Computed values

DFT-PBE predicts that ordered W₀.₇₅Mo₀.₂₅N in No. 25 (+1.6% (100) biaxial strain, out-of-plane dimension fixed) has a mean density of states in a window of roughly ±0.2 eV centred on E_F of 0.435 states/eV per atom, a total energy per atom referenced to zero strain of 11.02 meV atom⁻¹ and an avg. in-plane stress (+ = tension) of 6.268 GPa.
DFT (r2SCAN) gives a sheet of CoBr2 an electron affinity χ of 5.21 eV.
PET-OMAD-S (machine-learned potential) predicts that an isolated sheet of TiSn₂S₆ (isotropic in-plane strain of +2.25%) has a total energy per atom referenced to zero strain of 9.288 meV atom⁻¹ and a mean in-plane stress (σ_xx + σ_yy)/2 (negative in compression) of 1.707 N/m.
LAK gives Sr3O2Se in P-3m1 a volume per atom of 21.7 Å³/atom.
DFT-PBEsol gives Ti2CSi in R-3m a mean density of states in a window of roughly ±0.2 eV centred on E_F of 0.461 states/eV per atom and an avg. Fermi velocity v_F of 4.097 10⁵ m/s.
DFT-PBE gives HfW₃Si₄ in No. 25 a calculated electronic band gap of 0.00 eV.
DFT (r2SCAN) predicts that LiOH in No. 160 (uniaxial strain ε = -3% along [0001]) has a lowest zone-centre optic mode frequency (negative when imaginary) of 369.9 cm^-1 and a mean high-frequency relative permittivity of 2.433.
rev-vdW-DF2 predicts that Pb₈C₇Ge in No. 156 has a mass per unit volume of 9.266 g/cm3, an avg. NN distance r_NN of 2.341 Å, an a-axis lattice constant of 3.797 Å, a cell parameter along the c axis of 26.04 Å and an average Pb-site bond length (first coordination sphere) of 2.319 Å.